Simulation summary

| Crystal | Symmetry | Method | Incompressibility [GPa] |
|---|---|---|---|
| C3Nb2P3Ti4 | C2/c | r2SCAN meta-GGA | 209 |
| Ag12InZn3 | P4/mmm | r2SCAN meta-GGA | 101 |
| Ti4CoN2 | Cmcm | r2SCAN meta-GGA | 215 |
| KCr3(SO4)2(OH)6 | R-3m | r2SCAN+U | 58 |
| Cu11NiY | C2/m | r2SCAN meta-GGA | 143 |
| ClHMnO | Pnma | r2SCAN+U+rVV10 | 41 |
| Mn2GaCr3S8 | R-3m | r2SCAN meta-GGA | 88 |
| Fe3NiO24P6V2 | P1 | r2SCAN+U | 155 |
| La2SiO4Te | Pbcm | r2SCAN meta-GGA | 108 |
| CaMn4O12Y3 | Pm | r2SCAN+U | 180 |
| Hf3Mn8Mo | P1 | r2SCAN meta-GGA | 91 |
| Au3Ge2Sb2 | C2/m | r2SCAN meta-GGA | 73 |
| strontium hydroxide bromide | C2/m | r2SCAN meta-GGA | 28 |
| CHfTeZr | P63mc | r2SCAN meta-GGA | 146 |
| ScVFe4 | F-43m | r2SCAN meta-GGA | 127 |
| GePt3Sr | P4/nmm | r2SCAN meta-GGA | 133 |
| AlLaNi2 | P63/mmc | r2SCAN meta-GGA | 87 |
| Cu2Pd3Zn | P4/mmm | r2SCAN meta-GGA | 170 |
| Ga4HgSb4Se | R3m | r2SCAN+rVV10 | 55 |
| platinum tribromide | R-3 | r2SCAN+rVV10 | 24 |
| C20H22F4O6S2 | C2 | r2SCAN+rVV10 | 14 |
| TaRu3 | P-6m2 | r2SCAN meta-GGA | 284 |
| BaGa2MgRh | P4/mmm | r2SCAN meta-GGA | 66 |
| Rh2TaSn | I4/mmm | r2SCAN meta-GGA | 223 |